Compound & Symmetry & System & Functional & Remark & Result & experimental value \\
\hline
α-MoB2 & P6/mmm & -1% biaxial strain in the (0001) plane & PBEsol & - & strain component in the direction normal to (0001) 1.101 % & - \\
PbCsClI2 & #47 & P = 1 GPa & PBE & - & computed band gap 2.4 eV & - \\
Ge2Sb2Se2Te3 & #8 & +1.5% strain applied along the [100] axis & PET-OMat-S (machine-learned potential) & - & average volume per atom 31 A^3/atom & - \\
Si6Ge5Sn & #8 & - & HSE06 & - & computed band gap 0.9 eV & - \\
yttrium scandate & #156 & - & HSE06 & - & computed band gap 5.3 eV & YScO3 (amorphous): band gap = 6.0 eV (film) \\
NiAs-type nickel bismuthide & - & -1% strain applied along the [0001] axis & r2SCAN & - & mean ε_trans 0.375 % & - \\
NiAu2Sn & F-43m & - & LDA (VWN) & - & near-Fermi-level density of states (DOS, window half-width ≈ 0.2 eV) 0.555 states/eV per atom; mean carrier speed at the Fermi energy 6.079 10⁵ m/s & - \\
Ru5Nb3WTi & #6 & - & PBEsol & doubtful: it includes the strain energy of another functional's geometry & E_form -0.2 eV per atom & - \\
ReMoS2Se2 & #156 & - & LDA & - & E_form -0.6 eV per atom & - \\
Mo2Pt4NiSi5 & Pm & - & r2SCAN+rVV10 & - & near-Fermi-level density of states (DOS, window half-width ≈ 0.4 eV) 0.435 states/eV per atom & - \\
PbCsHBr2 & #123 & - & LDA & doubtful & frequency of the lowest Γ-point optical mode (negative values denote imaginary frequencies) -1124 1/cm & - \\
Sn2ZnCdO6 & #146 & - & PBE & - & frequency of the lowest Γ-point optical mode (negative values denote imaginary frequencies) 97.04 1/cm & - \\
CH & P-3m1 & +1.5% shear strain between [11-20] and [1-100] & GW (G0W0 from PBE) & - & computed band gap 5.7 eV & - \\
Mg2GeSiO6 & #146 & -3.6% biaxial strain in (0001), no Poisson relaxation & HSE06@PBE & - & computed band gap 7.4 eV & - \\
LaRu3Si2 & P6/mmm & - & vdW-DF & - & near-Fermi-level density of states (DOS, window half-width ≈ 0.2 eV) 0.987 states/eV per atom & - \\
CdZnSnGeO6 & R3 & - & MACE-MPA-0 (machine-learned potential) & - & E_form -1.6 eV per atom & - \\
ZrMoPd6 & Pmm2 & - & SevenNet-l3i5 (machine-learned potential) & - & G_H 42.60 GPa; Young's modulus (Voigt–Reuss–Hill average) 118.3 GPa & - \\
WMoRu3Co3 & Pm & - & PBE & - & density 12.16 g cm⁻³; average distance from each atom to its closest neighbor 2.586 angstrom; lattice constant a 5.308 angstrom; unit-cell parameter b 4.235 angstrom; cell length c 5.314 angstrom; angle β between the conventional lattice vectors a and c 119.7 ° & - \\
SnZrPb2O6 & #123 & same cell size and shape as Pb2TiSnO6 & PBE & - & effective mass of electrons 0.27 mₑ & - \\
Fe4Co3 & R3 & at 10 GPa & PBE & - & computed band gap 0.0 eV & - \\
Ga4TeSeS2 & #156 & - & PBE+D3(BJ) & - & E_form -0.5 eV per atom & - \\
ZnHgSe2 & #156 & - & PBEsol & - & E_form -0.4 eV per atom & - \\
CaCdCo4O8 & F-43m & at 5 GPa & PBE & doubtful & directionally averaged hole effective mass (harmonic mean) 5.050 mₑ & - \\
TaNbV2O10 & P4 & +2.4% uniaxial strain along [001] & PBEsol & - & strain energy per atom 2.127 meV atom⁻¹; σ (uniaxial, tension positive) 2.224 GPa & - \\